The ligand transfer F* + Si(CH3)4 → CH3* + SiF(CH3)3, which hands CH3 to a top Al atom (originally bonded to 5 F) on α-AlF3(11-20) surface (lateral cell area of 1.39 nm²) was studied in r²SCAN+rVV10 (remark: this method missed its lab check on barriers; a more strongly bound state lies off this path), where its overall barrier including desorption (largest rise from any state to a later one) equals 1.09 eV.
Within rev-vdW-DF2//r²SCAN+rVV10, the etch step *Ru + *F → RuF(g) (the Ru is an adatom, and takes F from the terrace) on Ru(10-10) with a terrace F coverage of 1.1 nm⁻² (lateral cell area of 0.92 nm²) (remark: not checked against measurements; its electronic state is in doubt; r2SCAN+rVV10's magnetism here may be an artefact; the open-shell product is less sure; the saddle may be that of another motion) is found to have an overall barrier including desorption (largest rise from any state to a later one) of 6.27 eV.
outward diffusion of F at the Rh(110) surface (1.6 F atoms/nm², from its most stable site 2.15 to 4.3 Å deep to that up to 2.15 Å deep) was studied in RPBE on rescaled rev-vdW-DF2 geometries (remark: not checked against measurements), where its overall energy barrier without zero-point correction equals 0.03 eV.
Within r²SCAN+rVV10, the reaction O-H* + Fe(iPr-amd)2 → O-Fe(iPr-amd)* + HiPr-amd (first ligand exchange; iPr-amd = N,N'-diisopropylacetamidinato) on monoclinic HfO2(-111) ALD starting surface with 2.3 terminal hydroxyls and 2.3 bridging hydroxyls (OH) per nm² (1.31 nm² slab cell) (remark: this method missed its lab check on barriers) is found to have an overall energy barrier including desorption (largest rise from any state to a later one) of 1.30 eV.
The etch step (*O)SiF3 + HCl(g) + NH3(g) → *OH + NH3(g) + SiClF3(g) (HCl breaking the last Si-O back bond, with NH3 as the proton's relay; once the site has reacted with 2 HF) on α-cristobalite SiO2(101) with 4.9 single silanols per nm² (1.63 nm² cell) was studied in HSE06-D3(BJ)//r²SCAN+rVV10 with a CCSD(T) cluster correction (remark: r2SCAN+rVV10 missed its lab check on barriers; a better way to the gas may need less; a higher saddle may lie on the way; a proton is already shared or passed in the adsorbed state; the saddle covers only a later part of the step), where its overall energy barrier (largest increase from any state to a subsequent one, including desorption) equals 2.45 eV.
Within RPBE on rescaled rev-vdW-DF2 geometries, inward diffusion of Cl at the Si/Ti-terminated Ti5Si3(0001) surface (2.1 Cl atoms/nm², from its most stable site up to 2.15 Å deep to that 2.15 to 4.3 Å deep) (remark: not checked against measurements; run without spin, though it may be magnetic) is found to have an overall energy barrier without zero-point correction of 2.81 eV.
Within r²SCAN+rVV10, the reaction O-H* + TiCl4 → O-TiCl3* + HCl (first ligand exchange) on hydroxylated bixbyite Y2O3(111) surface with a bridging OH density of 3.1 nm⁻² (1.94 nm² slab cell) (remark: this method missed its lab check on barriers; a lower path may exist; other bonds change too) is found to have an overall energy barrier including desorption (largest rise from any state to a later one) of 1.19 eV.
The ligand transfer F* + SnCl2 → Cl* + SnFCl, which hands Cl to a top Zn atom (originally bonded to 4 F and 1 O) on fluorinated wurtzite ZnO(10-10) with 11.9 F/nm² (lateral cell area of 1.34 nm²) was studied in HSE06-D3(BJ)//r²SCAN+rVV10 (remark: r2SCAN+rVV10 missed its lab check on barriers; a higher saddle may lie on the way; a lower path may exist; a more strongly bound state lies off this path; no saddle was found; the surface is metastable, as it has a lower form), where its overall barrier including desorption (largest rise from any state to a later one) equals 1.44 eV.